First-principles data

As measured, TaN (phase not stated) has a formation enthalpy of -252.3 kJ/mol (298 K). We ran MACE-MPA-0 (machine-learned potential) on TaN (P63/mmc) and found that its formation energy is -1.0 eV/atom.
We ran GW (G0W0 from PBE) on YLaO<sub>3</sub> (P3m1, no. 156) (at 5 GPa) and found that its computed smallest direct gap is 6.248 eV.
We ran PBE+D3(BJ) on CdSiNSb (P3m1) and found that its computed band gap is 0.0 eV.
When AsI3 (R-3) (-0.8% uniaxial strain along [1-100]) is calculated with r2SCAN+D3(BJ) (remark: doubtful), the mean distance to the nearest neighbour is 2.673 Å, the shortest distance from As to its first shell of neighbours is 2.672 Å and the longest distance from As to its first shell of neighbours is 3.199 Å.
When CuV<sub>2</sub>Si<sub>4</sub> (Cmcm, no. 63) is calculated with GGA-PBE, the largest spin moment on one atom is 0.000 μB.
We ran SevenNet-l3i5 (machine-learned potential) on PtCr<sub>3</sub> (P6<sub>3</sub>/mmc, no. 194) and found that its lowest optical phonon at the zone centre (negative if imaginary) is -38.25 cm⁻¹.
When CaKF<sub>3</sub> fluoroperovskite (Pm-3m, no. 221) is calculated with PBEsol+D3(BJ) (remark: doubtful), the hole mass (harmonic mean over directions) is 3.519 m_e.
We ran GGA-PBEsol on ω-Nb (P6/mmm, no. 191) (remark: without LO-TO splitting) and found that its highest zone-center phonon frequency is 200 cm-1.